First-principles data

crystal & space group & system & method & result \\
\hline
nickel metavanadate (010) surface & #38 & 8.0 Å slab & HSE & computed energy gap 1.85 eV \\
ScRuGa & #189 & neutral Ga-on-Sc antisite (GaSc), periodic cell with 27 atoms & HISS & density of states within about 0.4 eV of the Fermi energy 0.336 states/eV per atom \\